First-principles data

DFT (PBEsol) run on cubic CoSi₂ (Fm-3m, cubic), carbon atoms inserted at random interstitial positions, 5.8 per 100 lattice sites, begun on the site that a DFT search chose (remark: the interstitials may not be on their most stable site) finished: typical C–C nearest-neighbor distance = 3.88 Å, typical nearest-neighbor distance from C to Co = 1.83 Å, typical nearest-neighbor distance from C to Si = 1.78 Å, typical Co–Co nearest-neighbor distance = 3.69 Å, typical nearest-neighbor distance from Co to Si = 2.25 Å, typical Si–Si nearest-neighbor distance = 2.58 Å